Calculated properties

When InTiF₄ in P-43m, no. 215 is calculated with GGA-PBE, the largest on-site spin moment is 0.890 μ_B.
When a (001)-oriented surface of rock-salt CdO (film thickness 16.3 Å) is calculated with LDA, the density of states within about 0.2 eV of the Fermi energy is 0.049 states/eV per atom.